First-principles data

When a neutral vacancy on the P sublattice (VP) in Y2Ir5P2 in P4/mmm (vs. pure elements, 36 atoms/cell) is calculated with PBEsol, the defect formation enthalpy ΔHf is 3.78 eV. When a neutral interstitial N atom (N_i) in CaPtAuAl2 in P4/nmm (vs. pure elements, 30 atoms/cell) is calculated with optB88-vdW (remark: doubtful: it includes the strain energy of another functional's geometry), the defect formation enthalpy ΔHf is -0.26 eV.